Ca3SnSe4 in P4/mmm, -0.8% biaxial strain in the (001) plane | HSE06 | cell volume per atom: 26.3 A^3/atom
monoclinic CuAl5 in P2/m, #10 | PET-OMat-S (machine-learned potential) | GH: 28.96 GPa | Hill Young's modulus EH: 78.17 GPa | Voigt-Reuss-Hill Poisson ratio ν_VRH: 0.350 | isotropic aggregate VP: 5.932 km s⁻¹ | polycrystalline shear wave velocity: 2.852 km s⁻¹ | θD from elastic constants: 383.5 K